## Nb2MoTe4Se2 (R3m)
r²SCAN+rVV10 results
remark: metallic, and in good metals electrons carry most of the heat
bulk over shear modulus: 1.64
longitudinal sound speed: 3.08 km/s
transverse sound speed: 1.78 km/s
mean sound speed: 1.98 km/s
Debye temperature: 201 K
minimum lattice thermal conductivity: 0.43 W/(m K)